Calculated properties

With RPBE at r²SCAN's lattice, we obtain for the Si$_{C}$–V$_{C}$ center in 4H-silicon carbide (4H polytype, 0 charge state, C1 symmetry) a mean distance from Si to 4 Si neighbours (for the defect's Si) of 2.194 Å.